{"compound": "LiMoO2(AsO4)", "space_group": "Pna21", "method": "r2SCAN+rVV10", "density [g/cm³]": 4.51, "energy above competing phases [meV/atom]": 20, "cohesive energy [eV/atom]": 4.98, "experiment": "density 4.35 g/cm³ (directly measured density)"}
{"compound": "orthorhombic MgMoB4(011) surface", "space_group": "Immm, orthorhombic", "system": "slab: large", "method": "r²SCAN", "adsorption energy of H by r2SCAN [eV]": -1.62, "adsorption energy of N by r2SCAN [eV]": -1.03, "adsorption energy of H less that of N by r2SCAN [eV]": -0.59}
{"compound": "cubic YPt12Zn3", "space_group": "Im-3m, cubic", "method": "r²SCAN", "density [g/cm³]": 17.69, "energy above competing phases [meV/atom]": 8, "cohesive energy [eV/atom]": 5.32, "states at Fermi level [per eV per atom]": 0.75}
{"compound": "trigonal GeSi35C36", "space_group": "P3m1, trigonal", "system": "neutral Vac(Si) defect", "method": "r²SCAN", "change of the net moment by a vacancy [μB]": 0.00}